According to r²SCAN+SOC, rhombohedral Al3IrMo3Pt [#146] has a density of states within about 0.4 eV of the Fermi energy of 0.761 states/eV per atom. At the r²SCAN level, orthorhombic Fe5Ni7 [#65] shows a computed band-gap energy of 0.00 eV. According to r²SCAN+SOC, a (001)-oriented surface of orthorhombic AgPdSc [#63] (slab thickness = 10.7 Å) has a density of states within about 0.2 eV of the Fermi energy of 0.573 states/eV per atom. At the LDA level, triclinic As2MgPd4 [#1] shows a density of states within about 0.4 eV of the Fermi energy of 0.403 states/eV per atom. At the SG4 level, omega-phase titanium shows a density of states within about 0.4 eV of the Fermi energy of 1.186 states/eV per atom. According to PET-OMAD-S (machine-learned potential), tetragonal As4CaLi2Zr [#99] has a G_Hill of 33.74 GPa, a Young's modulus (Voigt–Reuss–Hill average) of 86.21 GPa, a C11 of 106.2 GPa, a C12 of 83.01 GPa, a C13 of 32.10 GPa and a C33 of 91.86 GPa. According to r²SCAN+SOC, a (100)-oriented surface of monoclinic C5Ta3V2 [#12] (slab thickness = 17.7 Å) has a computed band-gap energy of 0.00 eV. At the LDA level, a neutral vacancy on the Ni sublattice (VNi) in cubic Mo7Ni [#229] (supercell of 32 atoms, under molybdenum-rich conditions) (remark: doubtful: it includes the strain energy of another functional's geometry) shows a formation enthalpy of 3.44 eV.